- FeRh2In (P4/mmm), -4.5% uniaxial strain along [100]: N12 net magnetic moment μ 1.0 μ_B/atom
- Co2NiCdN (No. 123): LDA net magnetic moment μ 0.4 μ_B/atom
- Mg2NiO3 (Immm), -1% uniaxial strain along [100]: GGA-PBEsol net magnetic moment μ 0.0 μ_B/atom
- Pb2FeO2F2 (No. 139): LDA+U net magnetic moment μ 0.6 μ_B/atom
- WNi3 (No. 166): r²SCAN net magnetic moment μ 0.5 μ_B/atom
- Mg4Mn4Sn2SiGe (Imm2): r²SCAN net magnetic moment μ 1.2 μ_B/atom
- BaCo2F6 (No. 162): MS-B86bl net magnetic moment μ 0.7 μ_B/atom
- Mn2Ge (No. 194), +1% biaxial strain in the (0001) plane, other dimensions held: r2SCAN+rVV10 net magnetic moment μ 2.2 μ_B/atom